GaIn₄As₅ in Cm, As_{In}⁰ defect (site 1 of 4), calculated in a cell of 30 atoms | PBEsol | theoretical HOMO-LUMO gap 0.000 eV
Ga₅InN₆ in R3, V_{Ga}⁰ defect (site 2 of 3), calculated in a cell of 24 atoms | HSE06@PBE | theoretical HOMO-LUMO gap 0.855 eV | total magnetization of the cell 2.999 μB | maximum site-projected spin moment 0.270 μB
hexagonal-diamond Ge in P63/mmc, neutral O interstitial, 36-atom cell | HSE06 | theoretical HOMO-LUMO gap 0.137 eV
HgZn3Te4 in Amm2, Sb substituting for Te (next to 2 Hg and 2 Zn), 25% Sb | LDA | theoretical HOMO-LUMO gap 0.000 eV
MoWS₄ in P-6m2, V_{W}⁰ defect, calculated in a cell of 24 atoms | r²SCAN+rVV10 | theoretical HOMO-LUMO gap 0.038 eV
SnTiS₂Se₂ in P3m1 | LDA | theoretical HOMO-LUMO gap 0.084 eV
W₂S₃Te in P3m1, V_{S}⁰ defect (site 3 of 3), calculated in a cell of 24 atoms | PBE+D3(BJ) | theoretical HOMO-LUMO gap 0.068 eV
AlGaIn₂As₄ in Pmm2, In_{Al}⁰ defect, calculated in a cell of 32 atoms | PBE | theoretical HOMO-LUMO gap 0.048 eV
BaCd2CTe in P3m1, I substituting for Te, 1 in 6 | PBE+D3 (remark: doubtful: the moment doesn't fit the electron count, so bands are partly filled on this k-mesh) | theoretical HOMO-LUMO gap 0.000 eV
ZnLi₂Cl₄ in I4₁/amd, S_{Cl} defect, 1-in-16 replacement | PBEsol | theoretical HOMO-LUMO gap 0.000 eV
ZnSiO3 in Imm2, N substituting for O (site 4 of 4), 16.7% N | PBEsol0 | theoretical HOMO-LUMO gap 2.572 eV | total magnetization of the cell 1 μB | maximum site-projected spin moment 0.553 μB
Ge₂N₂O in Cm, V_{Ge}⁰ defect, calculated in a cell of 30 atoms | HSE06@PBE | theoretical HOMO-LUMO gap 1.763 eV | total magnetization of the cell 4 μB | maximum site-projected spin moment 0.413 μB
PbCdSeTe in R3m, Sb substituting for Se, 1 in 7 | PBE | theoretical HOMO-LUMO gap 0.000 eV
CdHgSTe in P-4m2, Ga_{Cd} defect, 25% Ga doping | PBEsol | theoretical HOMO-LUMO gap 0.000 eV
In2PAs in P-4m2, neutral P-on-As antisite, 32-atom cell | PBEsol | theoretical HOMO-LUMO gap 0.085 eV
SnSi2CGe2 in P3m1, Ga substituting for Sn (4-fold site), 16.7% Ga | HSE06 | theoretical HOMO-LUMO gap 0.000 eV
Ge₄Se₃S, As_{S} defect in a sheet, 1-in-4 replacement | HSE06 (remark: doubtful: the step to a band edge, which was taken from another method's bands, may not hold here) | theoretical HOMO-LUMO gap 0.000 eV
YKS₂ in R-3m, As_{S} defect, 7.14% As doping | r²SCAN0 | theoretical HOMO-LUMO gap 2.042 eV | total magnetization of the cell 1 μB | maximum site-projected spin moment 0.355 μB
CdPbSTe in R3m | PBEsol | theoretical HOMO-LUMO gap 0.166 eV | theoretical maximum gap around the Fermi energy 0.227 eV
SnGe₃ in Pmn2₁ | r²SCAN+D3(BJ) | theoretical HOMO-LUMO gap 0.000 eV
Ga₂In₂PAs₃ in R3m, Sn_{As} defect (site 1 of 3), 1-in-12 replacement | PBE+D3 (remark: doubtful: the moment doesn't fit the electron count, so bands are partly filled on this k-mesh) | theoretical HOMO-LUMO gap 0.000 eV
AlGa₂Sb₃ in P3m1 | PBE+D3 | theoretical HOMO-LUMO gap 0.125 eV
NiS in P42/mmc | PBE | theoretical HOMO-LUMO gap 0.000 eV
SrSi₂ in P4₃32, Ge_{Si} defect, 1-in-16 replacement | PBE+D3(BJ) | theoretical HOMO-LUMO gap 0.065 eV
Ge5Si in P3m1, Ga substituting for Si, 1 in 4 | PBE | theoretical HOMO-LUMO gap 0.000 eV
zinc-blende SiGe, V_{Ge}⁰ defect, calculated in a cell of 54 atoms | LDA | theoretical HOMO-LUMO gap 0.000 eV
ZrHf₄S₁₀, As_{S} defect (site 3 of 3) in a sheet, 5% As doping | HSE06 | theoretical HOMO-LUMO gap 0.000 eV
Mg₃SSeTe in P3m1, Sb_{Mg} defect (next to 1 S and 3 Se), 1-in-12 replacement | PBEsol (remark: doubtful: the moment doesn't fit the electron count, so bands are partly filled on this k-mesh) | theoretical HOMO-LUMO gap 0.000 eV
beta-Ge3N4 in P63/m, C substituting for N (site 2 of 2), 12.5% C | PBE0 | theoretical HOMO-LUMO gap 0.000 eV
Ge₂SSe in P2₁/m, Sb_{Se} defect, 25% Sb doping | WC | theoretical HOMO-LUMO gap 0.000 eV
Sn₃Ge₃N₈ in R-3m, Al_{Ge} defect (4-fold site), 1-in-6 replacement | LDA | theoretical HOMO-LUMO gap 0.000 eV
Al₂InSb₂As in P3m1, V_{Sb}⁰ defect (next to 3 Al and 1 In), calculated in a cell of 24 atoms | PBE (remark: doubtful: the moment doesn't fit the electron count, so bands are partly filled on this k-mesh) | theoretical HOMO-LUMO gap 0.000 eV